- RbHS3 in No. 4: r²SCAN+rVV10 shear modulus 6 GPa, Young's modulus 17 GPa
- Pt4Si in No. 129: r²SCAN magnetic moment 0.0 μB per atom
- WHgN2 in No. 194: r²SCAN bulk modulus 209 GPa
- Cr2CoMgBa2F14 in No. 15: r²SCAN+U density 4.67 g/cm³, energy above competing phases 27 meV/atom
- Sc6Ni2In in Immm, (111) surface, no spin: r²SCAN work function 3.6 eV
- gamma-SeO2 in No. 26: r²SCAN+rVV10 magnetic moment 0.0 μB per atom
- Cu5O2(AsO4)2 in P-1: r²SCAN+U calculated band gap 2.0 eV
- K4ZnP2 in R-3m: r²SCAN+rVV10 lattice thermal conductivity in its best direction at 300 K by the Boltzmann equation in r2SCAN 1.69 W/(m K)